Simulation summary

Task: estimate the PBE result for ordered KNaSi0.25Ge0.75As2 in #5 (-3.6% biaxial strain in the (001) plane, other dimensions held).
Answer: avg. NN distance rNN 2.703 Å, distance from arsenic to the closest atom in its first coordination shell 2.385 Å and maximum first-shell As–neighbour separation r_max 2.479 Å

Q: What does PBE give for akimotoite (MgSiO3) in R-3 (-3% biaxial strain in the (0001) plane, other dimensions held)?
A: The avg. NN distance rNN is 1.800 Å, the distance from silicon to the closest atom in its first coordination shell is 1.758 Å and the maximum first-shell Si–neighbour separation r_max is 1.823 Å.